Simulation summary

With BEEF-vdW, we obtain for CoNiZnO₄ in Imma, #74 a near-Fermi-level density of states (DOS, window half-width ≈ 0.4 eV) of 0.322 states/eV per atom, a near-EF spin polarization of 76.42 % and a highest spin moment of any atom of 0.827 μ_B.